First-principles data

Ni₁₂PtSb₃ (space group P4/mmm), cobalt-on-nickel substitution (site 5 of 5), dopant: Co, 4.17%; DFT-r2SCAN; near-EF spin polarization -30.28 %; total magnetic moment per cell 5.521 μB; maximum local spin moment 1.349 μB
Ba2PbF6 (space group Immm), (100) surface, 6.4 Å film; HISS; theoretical Eg (direct) 6.653 eV